First-principles data

compound	case	theory	shortest non-bonded adsorbate H to surface O distance [Å]	largest change in d(Si–N) from the free to the adsorbed molecule [Å]	largest change in d(C–N) from the free to the adsorbed molecule [Å]
SiMe2(NMe2)2 adsorbed on bare α-quartz SiO2(0001), closed by siloxane bridges	molecularly adsorbed at 0.70 per nm²	r²SCAN+rVV10	2.55	0.022	0.010